First-principles data

compound & space group & functional & remark & result \\
\hline
KInUCl6 & P-31c & r2SCAN+U & - & n-type DOS effective mass 22 m0; effective density of states in the conduction band at 300 K 2.5e+21 cm⁻³; separation between the lowest conduction band and the next one of the same spin 0.00 eV; E$_{CBM}$(opposite spin) − E$_{CBM}$ 0.89 eV; effective mass of holes 4.7 m0; valence-band density-of-states effective mass 3.4 m0 \\
C$_{20}$H$_{14}$F$_2$ & P2$_1$/c & r2SCAN+rVV10 shifted to the HSE06 gap & - & index of refraction along b at a wavelength of 589 nm 1.83; 589 nm refractive index along an indicatrix axis inclined at 19° to a 2.04; RI at 589 nm (29° from the c axis) 2.33 \\
Mn$_3$Pd$_{12}$Y & P4/mmm & r²SCAN & - & formation energy -0.48 eV atom⁻¹ \\
La4N2Te3 & C2/m & r2SCAN+rVV10 & - & G-modulus 24.7 GPa; E 63.3 GPa; transverse contraction ratio 0.28; volumetric mass density 6.21 g cm⁻³; bulk modulus 47.2 GPa; universal elastic anisotropy index 0.34 \\
Nb3Te & Pm-3n & r²SCAN & - & bulk elastic modulus 176 GPa \\
BSnZr$_3$ & Cmcm & r²SCAN & - & CIE L* 73; CIELAB a* 1; CIELAB yellow-blue coordinate b* 1; chroma C* 2 \\
NiPtRhZn & I$\bar{4}$m2 & r²SCAN & - & ε″ (interband, 0.5 eV) 40; ε″ (interband, 0.75 eV) 37; ε″ (interband, 1 eV) 42; ε″ (interband, 1.25 eV) 48; ε″ (interband, 1.5 eV) 31; ε″ (interband, 2 eV) 26 \\
AuPdSb$_2$Sr$_2$ & P$\bar{6}$m2 & r2SCAN+rVV10 & - & ε″ (interband, 3 eV) 8.1; ε″ (interband, 5 eV) 5.6 \\
AgBi2SnSe5 & Cmc21 & r2SCAN+rVV10 & - & Ag–Se nearest-neighbor distance 2.56 Å; Sn–Se nearest-neighbor distance 2.68 Å; Bi–Se nearest-neighbor distance 2.77 Å \\
Cr$_2$Ni$_3$Pt$_3$ & Pmmm & r2SCAN + spin-orbit coupling & - & magnetic anisotropy constant K 4.08 MJ/m³; magnetic anisotropy energy (MAE) 0.67 meV per magnetic atom; magnetocrystalline anisotropy field μ₀H_A 20 T; magnetic hardness parameter κ 4.41; theoretical (BH)_max 52 kJ/m³; μ₀M_spin 0.51 T \\
L21 FeRu$_2$Sn & - & r²SCAN & - & Sn 5p orbital occupancy per atom 2.7; centroid of the occupied Sn 5p PDOS (E$_F$ = 0) -4.08 eV \\
Y3Sc2Al3 & Immm & r²SCAN & - & volume 23.9 Å³ per atom \\
AgCaIn$_6$ & P4/mmm & r²SCAN & metallic, and in good metals electrons carry most of the heat & bulk-to-shear modulus ratio 6.94; speed of sound (longitudinal) 2.79 km/s; shear-wave speed c$_s$ 0.97 km/s; average elastic wave velocity v$_m$ 1.10 km/s; Debye characteristic temperature 110 K; κ$_{ph}$,min 0.30 W/(m·K) \\
Hf$_4$Ir$_5$Y & P4/mmm & r²SCAN & - & mean Bader atomic volume of yttrium 14.9 Å^3; mean Bader atomic volume of hafnium 12.1 Å^3; mean Bader atomic volume of iridium 23.5 Å^3 \\
Ag$_2$AlSiSr & Imm2 & r²SCAN & - & ε″ (interband, 0.5 eV) 19; ε″ (interband, 0.75 eV) 11; ε″ (interband, 1 eV) 11; ε″ (interband, 1.25 eV) 9.2; ε″ (interband, 1.5 eV) 12; ε″ (interband, 2 eV) 14 \\
B$_2$LaNi$_5$ & Immm & r²SCAN & - & second-order elastic constant C$_{11}$ 237 GPa; second-order elastic constant C$_{12}$ 140 GPa; second-order elastic constant C$_{13}$ 125 GPa; second-order elastic constant C$_{22}$ 295 GPa; second-order elastic constant C$_{23}$ 102 GPa; second-order elastic constant C$_{33}$ 241 GPa \\